Computed values

4H-SiC(112̄0) dosed from the pristine state to 14.9 adsorbed HF per nm², 1.07 nm² slab cell by r2SCAN+rVV10 (remark: a rebuilt layer, which a real surface needn't reach; from a provisional projection) -> mean ICOHP of the intact back bonds to Si before the modification (surface C bonded to 1 H of the added atoms) -7.71 eV, mean ICOHP of the intact back bonds to Si after the modification (surface C bonded to 1 H of the added atoms) -7.41 eV
C54-type TiSi₂(001), clean and reconstructed, after O adsorption at 15.3 nm⁻², 1.57 nm² slab cell by r2SCAN+rVV10 (remark: a rebuilt layer, which a real surface needn't reach; from a provisional projection) -> mean ICOHP of the intact back bonds to Si before the modification (lifted surface Ti bonded to 3 O of the added atoms) -1.65 eV, mean ICOHP of the intact back bonds to Si after the modification (lifted surface Ti bonded to 3 O of the added atoms) -1.78 eV